Simulation summary

compound	space group	functional	remark	heat of formation [eV atom⁻¹]
TiMo$_2$Ru$_3$	P4/mmm	PET-OMAD-S (machine-learned potential)	-	-0.1
FeNi$_2$Te$_3$	R$\bar{3}$c	r²SCAN	-	0.0
dreyerite (BiVO$_4$)	-	rSCAN	doubtful: it includes the strain energy of another functional's geometry	-2.2
Y2Si3Al3	Pmmm	PBEsol	-	-0.4
As$_4$Te$_3$	R$\bar{3}$m	r²SCAN	-	0.1
Sr$_2$WO$_5$	C2/c	GAM	doubtful	-2.3
Mg2Pd2Al	Immm	vdW-DF-C09	doubtful: it includes the strain energy of another functional's geometry	-0.6
Ti$_2$PtS$_4$Se$_2$	P3m1	LDA	-	-1.0
MoSi$_2$C$_3$	Imm2	LAK	doubtful: it includes the strain energy of another functional's geometry	0.2
MgCdPb2As4	I-4	HSE06	-	-0.1
ZnY$_2$O$_4$	Cmcm	vdW-DF-cx	-	-3.1
AgAlP$_2$Se$_5$S	P1	rVV10	-	-0.3
MgSn$_2$Zn$_2$O$_5$	R3m	SevenNet-l3i5 (machine-learned potential)	-	-1.4
TaRh5	P-62m	PET-MAD-S 1.6 (machine-learned potential)	-	-0.4
Hf$_2$Nb$_2$N$_3$	Imm2	PBEsol	-	-1.4
SnAuAgIn	I$\bar{4}$m2	r²SCAN+rVV10	-	0.0
La$_3$InS	Pm$\bar{3}$m	r²SCAN	-	-1.1
RbMg3ZnPAs2	Pmm2	LDA	-	-0.6
Sc6YInO12	R-3	TPSS	doubtful: it includes the strain energy of another functional's geometry	-3.3
LaLuPS	R3m	r²SCAN	-	-2.1
B2 VRu	Pm$\bar{3}$m	r²SCAN	-	-0.3
BaPdSnSi$_2$	I4mm	OFR2	-	-0.5
NbNiCu	I4mm	RPA@r²SCAN	-	-0.1
SnSi$_{11}$	P3m1	PBEsol	-	0.1